Calculated properties

DFT (r2SCAN) predicts that a B(P) center in Zr₄CuP (zirconium copper phosphide) (P4/mcc, tetragonal) (1 in 4) has a density of states within about 0.4 eV of the Fermi level of 0.887 states/eV per atom.
r2SCAN-L predicts that a Ti(Zr) center in Hf-Zr-In compound Hf₃Zr₃In (P6₃/m, hexagonal) (1 in 12) has a density of states within about 0.4 eV of the Fermi level of 1.024 states/eV per atom.
MS-PBEl predicts that an Arᵢ× center in BaHf₄S₈ (barium hafnium sulfide) (R3̄m, rhombohedral) (26-atom cell) has a density of states within about 0.4 eV of the Fermi level of 0.322 states/eV per atom.
hybrid DFT (HSE06) predicts that Ga₄Al₂N₃As₂P (R3, rhombohedral) has a density of states within about 0.4 eV of the Fermi level of 0.058 states/eV per atom.
hybrid DFT (HSE06) predicts that TaMo₃Se₆Te₂ (Cm, monoclinic) has a density of states within about 0.4 eV of the Fermi level of 0.299 states/eV per atom.
r2SCAN+SOC gives the W-Pd-Sn compound WPd₁₂Sn₃ (P4/mmm, tetragonal) a density of states within about 0.4 eV of the Fermi level of 0.476 states/eV per atom.
DFT (LDA) gives Zr₈Al₂C₃N₃ (P3̄m1, trigonal) a density of states within about 0.4 eV of the Fermi level of 0.286 states/eV per atom.
r2SCAN-L gives Y₄GaTeSe₂ (P2/m, monoclinic) a density of states within about 0.4 eV of the Fermi level of 0.372 states/eV per atom.
DFT-PBEsol predicts that Hf₈Au₂SiGeC₄ (Imm2, orthorhombic) has a density of states within about 0.4 eV of the Fermi level of 0.443 states/eV per atom and an energy of mixing from Hf4AuGeC2 and Hf4AuSiC2 in the P-6m2 structure of 0.627 meV/atom.
HISS predicts that a Mn(Co) center in CoNiCuSi (cobalt nickel copper silicide) (F4̄3m, cubic) (1 in 8) has a density of states within about 0.4 eV of the Fermi level of 0.254 states/eV per atom and a spin polarisation near the Fermi level of -8.77 %.
DFT (r2SCAN) predicts that Na substituting for Co in L12 TaCo3 (Pm-3m) (1 in 24) (remark: doubtful: the cells may be in different spin or electronic states, so their differences needn't come from the stated change) has a density of states within about 0.4 eV of the Fermi level of 0.693 states/eV per atom.
r2SCAN+SOC gives a Nb(V)× center (site 2 of 3) in NbVC (niobium vanadium carbide) (P3m1, trigonal) (36-atom cell) a density of states within about 0.4 eV of the Fermi level of 0.514 states/eV per atom.